DFT results

Q: What does HSE06 give for Zr₃TiO₈ (P4̄3m, cubic) (-1.6% biaxial strain in the (001) plane)?
A: The calculated E_gap is 5.16 eV.

In the lab, Ga0.25Al0.75As (alloy, F-43m) shows a band gap of 2.0 eV (300 K, indirect, Schottky barrier photoresponse).
Q: What does DD-PBE0 give for GaAl₃As₄ (P3m1, trigonal)?
A: The calculated E_gap is 1.79 eV.

Task: estimate the HSE06 result for Ag2CuSbSe4 (I-4) (on the lattice of Ag2CuPSe4).
Answer: calculated E_gap 0.53 eV

Q: What does optB88-vdW give for Cs₃NaMoWO₈ (P3m1, trigonal) (-0.5% biaxial strain in the (0001) plane)?
A: The calculated E_gap is 4.64 eV.

Task: estimate the HSE06 result for Cd₃SeC₃ (P6̄m2, hexagonal).
Answer: calculated E_gap 0.00 eV

Task: estimate the evGW0@r2SCAN result for SnSi₇ (Pmm2, orthorhombic).
Answer: calculated E_gap 0.87 eV

Task: estimate the B3PW91 result for β-HfMo2O8 (C2/c) (+1% biaxial strain in the (001) plane).
Answer: calculated E_gap 4.63 eV

Task: estimate the LDA result for Ta2V4N3 (C2/m).
Answer: calculated E_gap 0.00 eV